formula	case	functional	remark	nuclear quadrupole coupling constant e²qQ/h of ⁶¹Ni [MHz]
monoclinic HfO₂	Ni replacing Hf (Ni_{Hf}), charge -2, spin 1, about C1 symmetry, nucleus: Ni with 4 O at 1.97 to 2.20 Å, part of the defect and with the most spin	PBEsol on HSE06 geometries	not checked against measurements	8.83